Simulation summary

| Compound | System | Method | Remark | ⁷¹Ga quadrupole coupling constant (C_Q) [MHz] |
|---|---|---|---|---|
| melt-quenched amorphous InGaZnO4 (quench rate 270 K/ps) | Ga atom (bonded to 4 O at 1.84 to 1.92 Å), pristine, quenched model 5 | LAK on r2SCAN geometries | such values missed their lab check; a learned potential made the glass | 23.7 |